{"formula": "NiMgV2O7", "sg": "No. 14", "case": "random alloy", "xc": "r2SCAN+U", "formation energy per atom [eV atom⁻¹]": -2.3}
{"formula": "Ba0.114Sr0.886O2", "sg": "No. 139", "case": "random alloy", "xc": "DFT (r2SCAN)", "remark": "The cell didn't keep the structure that is given, since the atoms of one kind of site moved 0.15 Å together, so its values are those of a distorted form", "formation energy per atom [eV atom⁻¹]": -2.1}
{"formula": "In2Cr3O8", "sg": "C2/m", "xc": "DFT (r2SCAN)", "formation energy per atom [eV atom⁻¹]": -2.1}
{"formula": "Zr0.75Hf0.25SiO4", "sg": "No. 141", "case": "random alloy", "xc": "DFT (r2SCAN)", "formation energy per atom [eV atom⁻¹]": -3.4}
{"formula": "Mn(AsF6)2", "sg": "P-1", "xc": "r2SCAN+U+rVV10", "formation energy per atom [eV atom⁻¹]": -2.4}
{"formula": "Au", "sg": "Fm-3m", "xc": "DFT (r2SCAN)", "formation energy per atom [eV atom⁻¹]": 0.0}
{"formula": "As0.25Bi1.75S3", "sg": "No. 62", "case": "random alloy", "xc": "r2SCAN+rVV10", "formation energy per atom [eV atom⁻¹]": -0.4}
{"formula": "ScAs0.5S0.5", "sg": "No. 225", "case": "random alloy", "xc": "DFT (r2SCAN)", "formation energy per atom [eV atom⁻¹]": -1.9}
{"formula": "Ir0.5Al3.5C3", "sg": "No. 166", "case": "random alloy", "xc": "DFT (r2SCAN)", "formation energy per atom [eV atom⁻¹]": 0.0}
{"formula": "Y0.067In0.933N", "sg": "No. 186", "case": "random alloy", "xc": "DFT (r2SCAN)", "formation energy per atom [eV atom⁻¹]": -0.2}
{"formula": "C3Mn7", "sg": "No. 62", "xc": "DFT (r2SCAN)", "formation energy per atom [eV atom⁻¹]": 0.0, "observed": "formation enthalpy = -26.5 kcal/mol (298 K)"}
{"formula": "NaBa2OsO6", "sg": "Fm-3m", "xc": "DFT (r2SCAN)", "formation energy per atom [eV atom⁻¹]": -2.2}
{"formula": "As4Be2GeSi", "sg": "No. 82", "xc": "DFT (r2SCAN)", "formation energy per atom [eV atom⁻¹]": -0.3}
{"formula": "Cr1.5V1.5Ge", "sg": "Pm-3n", "case": "random alloy", "xc": "DFT (r2SCAN)", "formation energy per atom [eV atom⁻¹]": -0.2}
{"formula": "AuSBr", "sg": "P21/c", "xc": "r2SCAN+rVV10", "formation energy per atom [eV atom⁻¹]": -0.1}
{"formula": "Ti3.667V1.333Te4", "sg": "I4/m", "case": "random alloy", "xc": "DFT (r2SCAN)", "formation energy per atom [eV atom⁻¹]": -0.7}